According to DFT-PBEsol, CoNi (P-6m2, No. 187) (remark: doubtful) has a magnetocrystalline anisotropy energy (positive for an easy axis) of 0.077 meV per atom and a uniaxial magnetocrystalline anisotropy constant K_u (positive for easy axis) of 1.194 MJ/m³. When Co0.5Ni0.5 (alloy, Fm-3m) is measured, the magnetic anisotropy constant is -0.0108 MJ/m³ (293 K, K1; composition in %).
At the DFT (LDA) level, V4Co3Os (Im-3m, No. 229) shows a magnetocrystalline anisotropy energy (positive for an easy axis) of 0.000 meV per atom, a uniaxial magnetocrystalline anisotropy constant K_u (positive for easy axis) of 0.000 MJ/m³, a local orbital moment on the most magnetic species of 0.042 μB, a ΔE_mix vs. Pm-3m VCo and Pm-3m VOs of -12.44 meV per atom, a Poisson's ratio (Hill) of 0.377 and an isotropic aggregate V_P of 5.962 km s⁻¹.
At the DFT (LDA) level, NbCo3NiAg (R3m, No. 160) shows a magnetocrystalline anisotropy energy (positive for an easy axis) of -0.024 meV per atom, a uniaxial magnetocrystalline anisotropy constant K_u (positive for easy axis) of -0.324 MJ/m³, a local orbital moment on the most magnetic species of 0.039 μB, a ΔE_mix vs. F-43m NbCo4Ag and F-43m NbNi4Ag of 5.801 meV per atom, a Poisson's ratio (Hill) of 0.303 and an isotropic aggregate V_P of 6.115 km s⁻¹.